Computed values

| Crystal | Symmetry | Case | experiment | Functional | Remark | Total magnetic moment per atom [μB per atom] |
|---|---|---|---|---|---|---|
| CsCl-type MnNi | - | - | - | r²SCAN | - | 2.39 |
| cubic CoNiRuTi | F-43m | - | - | GGA-PBEsol | - | 0.67 |
| monoclinic Fe4Ge5Ni2 | C2/m | - | - | GGA-PBE | - | 0.15 |
| rhombohedral Co3Pb2S2 | R-3m | - | - | AM05 | - | 0.11 |
| trigonal N12Ta5V5 | P321 | - | - | WC | - | 0.09 |
| rocksalt nickel monoxide | - | - | - | RPBE | not the ground state | 0.95 |
| Mn2NiO3 | P-3m1 | -0.8% uniaxial strain along [0001] | - | GGA-PBE | doubtful: the cells may differ in a second way, such as a distortion that only some of them made, so their differences needn't come from the stated change | 1.76 |
| hexagonal Co6MoW | P-6m2 | uniaxially strained by +2% along [11-20], zero transverse strain | - | GGA-PBE | - | 0.23 |
| MoCo2 | P63/mmc | on the lattice of TaCo2 | - | GGA-PBE | - | 0.97 |
| cubic Co4NbW | F-43m | uniaxially strained by +3% along [001], zero transverse strain | - | GGA-PBEsol | doubtful | 0.20 |
| orthorhombic lanthanum cobaltate (LaCoO3) | Imma | - | LaCoO3 (phase not stated): saturation moment per atom = 0.14 μB (epitaxial film under tensile strain) | DFT-LDA | - | 0.00 |
| rhombohedral Co10CrCu4Sn5 | R-3m | - | - | GGA-PBE | - | 0.23 |